{"compound": "Bi₂In₄S₉", "space_group": "P3̄c1, #165", "method": "r2SCAN", "lattice thermal conductivity along the most conductive direction at 300 K (BTE, r2SCAN) [W/(m·K)]": 2.01}
{"compound": "ordered Mg₀.₅Cd₀.₅Se", "space_group": "P4̄m2, #115", "method": "G₀W₀@r2SCAN (with r2SCAN's spin-orbit coupling added)", "lowest direct bandgap relative to the fundamental bandgap (one-shot GW with spin-orbit interaction) [eV]": 0.00}